Calculated properties

crystal & symmetry & case & method & remark & result \\
\hline
NH3 adsorbed on Ru(0001) precovered with 6.9 CH3 per nm² & - & 1.02 nm² cell & rev-vdW-DF2 & - & net Bader charge on the adsorbate 0.12 e; work function change on adsorption -0.32 eV; highest harmonic wavenumber of the adsorbate 3435 cm-1 \\
MoP & P-6m2 & free-standing 0.65 nm thick (11-20) film, 4 atomic layers, with 5.6 O atoms/nm² adsorbed in an ordered layer on the top face, 300 K, current along [0001] & PBEsol on rescaled r²SCAN geometries & not checked against measurements; a lower magnetic state may have been missed; functionals differ widely on its moments & ballistic conductance per width (Fermi level shifted by -0.2 eV) 4.70 G₀/nm; ballistic conductance per width (Fermi level shifted by -0.1 eV) 4.41 G₀/nm; ballistic conductance per width (Fermi level shifted by +0.1 eV) 4.11 G₀/nm; ballistic conductance per width (Fermi level shifted by +0.2 eV) 4.74 G₀/nm \\
gaseous OsI & - & name: osmium monoiodide & binary-encounter-Bethe (BEB) theory on G0W0 levels//ωB97X-D3(BJ) & not checked against measurements & total electron-impact ionization cross section at 8 eV 0.0811 Å²; total electron-impact ionization cross section at 10 eV 0.878 Å²; total electron-impact ionization cross section at 12 eV 2.48 Å²; total electron-impact ionization cross section at 15 eV 5.05 Å²; total electron-impact ionization cross section at 20 eV 8.13 Å²; total electron-impact ionization cross section at 30 eV 11.5 Å² \\
W/Rh(2 ML)/Ir(111) (single adatom, pseudomorphic film) & - & - & r²SCAN+rVV10 & this method missed its lab check on metal adatoms; the program warned about an electronic state; the slab's magnetism may be an artefact; the added element's arrangement is assumed & adsorption energy from the free atom (negative if bound) -6.823 eV \\
(2×1)-reconstructed Ge(100) surface with one Ge–OH and one Ge–H per dimer, all Ge–OH on the same side of the row & - & surface O atom (bonded to Ge, and to Hf of the adsorbate; 0.1 Å above the adsorbate-free surface's top heavy atom) beside reacted HfCp(NMe2)3 (turned into C11H24HfN3 (with H from the slab, on O)), θ = 0.78 nm⁻² & HSE06 ΔSCF on r²SCAN+rVV10 geometries & its lab check passed, but had no case like this; other products may be lower & core-level O 1s binding energy (from the vacuum level of the adsorbate-free surface, calibrated to one measured line) 534.44 eV \\
F-43m phase of SiGe with Mg-for-Si substitution at 6.25% of the Si positions (doping level 1.5×10²¹ cm⁻³) & - & ordered alloy, periodic dopants in charge state q = 0, undoped lattice parameters from r2SCAN, w/o SOC & TASK on r²SCAN geometries & not checked against measurements & Fermi level below the valence band edge (undoped host with as many holes in rigid bands) 0.744 eV; density of states at the Fermi level (undoped host with as many holes in rigid bands) 7e+21 per eV per cm³ \\
wurtzite aluminium nitride & - & nearest-neighbor Ca$_\text{Al}$–Si$_\text{Al}$ pair, charge 0, atom: N with 1 Si at 1.71 Å, 2 Al at 1.87 to 1.89 Å and 1 Ca at 2.23 Å, 1.7 Å from the defect & PBEsol ΔSCF on r²SCAN geometries & such values missed their lab check & core-level N 1s binding-energy shift (relative to the perfect crystal) -0.11 eV \\
a-In–Ga–Zn–O with cation ratio In:Ga:Zn = 2:3:1 & - & Ga atom (bonded to 4 O; 2.70 Å from the defect) at interstitial H (charge -1; as a hydroxyl; nearest metals Zn at 2.4 Å, In at 2.5 Å, In at 2.5 Å, Ga at 2.7 Å and Ga at 2.7 Å) & HSE06 on r²SCAN geometries & such values missed their lab check; a learned potential made the glass; metals trap two of the electrons, and in HSE06 such forms are almost never as stable as charge +1 & quadrupole coupling C_Q of ⁷¹Ga 12.1 MHz \\
amorphous gallium zinc oxide with an atomic Ga:Zn ratio of 5:1 & - & O atom (bonded to 3 Ga; 3.17 Å from the defect) at an O vacancy with one H 3.9 Å away (charge -1; as H on metal; the missing O was bonded to 2 Ga and 2 Zn; the metals nearest to the vacant site are Ga at 1.4 Å, Ga at 1.7 Å, Ga at 2.1 Å, Ga at 3.0 Å and Ga at 3.6 Å) & r2SCAN meta-GGA & such values missed their lab check; a learned potential made the glass; metals trap two of the electrons & quadrupole coupling C_Q of ¹⁷O 5.63 MHz; field-gradient asymmetry η 0.43 \\
gas-phase reaction Si(OCH3)3(CH2CH2CH3) + Si(OH)(OSiH3)3 → Si(OH)(OCH3)2(CH2CH2CH3) + Si(OCH3)(OSiH3)3 & - & second reactant: a molecular model of a lone silanol; surface modeled: silica & PW6B95-D3(BJ) on a saddle from the learned potential OrbMol-v2 & not checked against measurements; DFT didn't confirm this saddle & transition-state electronic energy relative to the separated reactants (singlet path, step 2 of 2) 17.6 kJ/mol \\
bare molybdenum (110) substrate & - & band of the symmetric C-H stretch of CH2 bonded to C and Ru (mixed with the antisymmetric C-H stretch of CH3 bonded to C; 2 modes per cell) at the reacting site after the step Ru(dmbd)(CO)3 → Ru(dmbd)(CO)2* + CO* (dmbd = 2,3-dimethylbutadiene), A$_{cell}$ = 1.1 nm² & rev-vdW-DF2 & such values missed their lab check in r2SCAN+rVV10; the product may have lower forms & harmonic wavenumber (intensity-weighted mean) 3028 cm-1 \\
P21/c monoclinic ZrO$_{2}$ with 3.12% Y and 3.12% Gd cation-site substitution and 1.56% compensating O-site vacancies & - & unstressed, disorder represented by a single Zr$_{30}$YGdO$_{63}$ quasirandom cell & DFT (PBEsol) & not checked against measurements & shortest edge of the pseudocubic cell 5.165 Å; middle edge of the pseudocubic cell 5.216 Å; longest edge of the pseudocubic cell 5.323 Å \\